H migration at Rh(100) (toward the bulk) (inward hop of the weakest-bound adsorbed H (10.4 nm⁻², 6/cell) from its most stable surface site to the most stable site ≤2.15 Å under the surface, other adatoms remaining on top, no tunneling) was studied in BEEF-vdW + harmonic transition-state theory on rescaled rev-vdW-DF2 geometries and vibrations (remark: not checked against measurements; the saddle leads to a state with another adatom moved), where its lg(k/s⁻¹) at 200 °C equals 2.7, its lg(k/s⁻¹) at 300 °C equals 4.5 and its lg(k/s⁻¹) at 400 °C equals 5.8. Within r²SCAN+rVV10 + harmonic transition-state theory on rescaled rev-vdW-DF2 geometries and vibrations, inward hopping of B atoms at the NiSi(010) surface with Ni/Si termination (axes b < a < c, 1.7 B atoms/nm², from its most stable site on the surface to that up to 2.15 Å deep) (remark: not checked against measurements) is found to have a lg(k/s⁻¹) at 200 °C of -1.2, a lg(k/s⁻¹) at 300 °C of 1.3 and a lg(k/s⁻¹) at 400 °C of 3.0. Within RPBE + harmonic transition-state theory on rescaled rev-vdW-DF2 geometries and vibrations, outdiffusion of nitrogen at the ScSi(010) surface with Sc termination (axes c < a < b, weakest-bound atom of a 10.3 N atoms/nm² adlayer (6 per cell), others kept on the surface, from its most stable site 2.15–4.3 Å deep to its most stable site within 2.15 Å below the surface) (remark: not checked against measurements; a host atom moved far off its site) is found to have a lg(k/s⁻¹) at 200 °C of 0.4, a lg(k/s⁻¹) at 300 °C of 2.5 and a lg(k/s⁻¹) at 400 °C of 4.0.